Calculated properties

Formula  System  Theory  Remark  Result
substrate-free ZrO₂ film 6 cation layers thick, cut parallel to the (100) plane of the monoclinic P21/c crystal  28 Å² surface cell, 1 NH₃ added to each of the top and bottom faces  one-shot HSE06 on r²SCAN+rVV10 orbitals and geometries  not checked against measurements; sensitive to the arrangement of H; the k-mesh can miss a band edge  ionisation energy (mean of both faces) 6.27 eV; electron affinity (mean of both faces) 1.20 eV; computed band gap (counting any surface states) 5.1 eV
a free-standing (101) film of 7 cation layers cut from polar orthorhombic (Pca21) HfO2  polar axis c, bare  HSE06 on r²SCAN+rVV10 geometries  not checked against measurements; it may have no barrier to the lower form; only metastable; the k-mesh can miss a band edge  ionisation energy (polarization's positive face) 5.04 eV; ionisation energy (polarization's negative face) 7.47 eV; electron affinity (polarization's positive face) 1.68 eV; electron affinity (polarization's negative face) 4.10 eV; computed band gap (counting any surface states) 3.4 eV